{"compound": "SnCd2SiAs4", "space_group": "I-4", "method": "PET-OMAD-S (machine-learned potential)", "volume [Å³/atom]": 25.8}
{"compound": "CuNiMo", "space_group": "I4mm", "method": "DFT (PBEsol)", "bulk modulus [GPa]": 224}
{"compound": "TiAl2ZnO6", "space_group": "R3", "method": "DFT (r2SCAN)", "formation energy [eV/atom]": -2.95}
{"compound": "Al2NP", "space_group": "Pmc2_1", "method": "PET-OMAD-S (machine-learned potential)", "bulk modulus [GPa]": 124}
{"compound": "BiYCu2O6", "space_group": "R3", "method": "PBEsol+U", "remark": "doubtful: the run may have ended in a false, metastable or unconverged electronic or spin state", "net magnetic moment [μB/atom]": 0.01}
{"compound": "Hg3NI3", "space_group": "Pm", "method": "PET-OMAD-S (machine-learned potential)", "lowest optical phonon at the zone centre (negative if imaginary) [cm⁻¹]": 16.53}
{"compound": "HfSc2N2", "space_group": "Immm", "method": "r2SCAN+rVV10", "formation energy [eV/atom]": -1.74}
{"compound": "WMoGa2O8F2", "space_group": "P-4m2", "method": "DFT (r2SCAN)", "formation energy [eV/atom]": -2.27}
{"compound": "Cu3Ca2Sb", "space_group": "R-3m", "method": "DFT (PBEsol)", "bulk modulus [GPa]": 70}
{"compound": "Ti2Bi5S12", "space_group": "C2/m", "method": "DFT (r2SCAN)", "density of states within about 0.4 eV of the Fermi level [states/eV per atom]": 0.430}
{"compound": "Sn2CN4", "space_group": "Aea2", "method": "DFT (PBEsol)", "lowest optical phonon at the zone centre (negative if imaginary) [cm⁻¹]": 37.10, "mean electronic relative permittivity": 4.475, "long-wavelength refractive index (mean over directions)": 2.115}
{"compound": "GaAg3Ba", "space_group": "I4mm", "method": "PET-OMAD-S (machine-learned potential)", "bulk modulus [GPa]": 56}